Computed values

* monoclinic HfO₂(001) after amination, with bridge-bonded NH₂ at 3.8 nm⁻² and bridge-bonded OH at 3.8 nm⁻², surface Hf atom (bonded to 5 O and N, and to N of the adsorbate; 1.1 Å below the adsorbate-free surface's top heavy atom) beside intact adsorbed Hf(NMe2)4, at a coverage of 0.95/nm²: r²SCAN+rVV10 (remark: the surface is metastable, as it has a lower form; at best metastable, as a reacted form is lower) shortest Hf–O bond 2.07 Å, longest Hf–O bond length 2.30 Å, hafnium–nitrogen bond length 2.21 Å, bond length between surface Hf and adsorbate N 2.39 Å